DFT (r2SCAN) predicts that Nb₂WAu (Cmmm) has a stiffness matrix element C44 of 32.8 GPa, a stiffness matrix element C55 of 48.5 GPa and a stiffness matrix element C66 of 97.7 GPa.
r2SCAN+rVV10 gives C14H14CuN4O6 (P-1) a copper 3d occupation number per atom of 9.2, a VBM-referenced center of mass of the occupied Cu 3d partial DOS of -2.13 eV, a carbon 2p occupation number per atom of 2.4, a VBM-referenced center of mass of the occupied C 2p partial DOS of -5.81 eV, an oxygen 2p occupation number per atom of 4.6 and a VBM-referenced center of mass of the occupied O 2p partial DOS of -4.51 eV.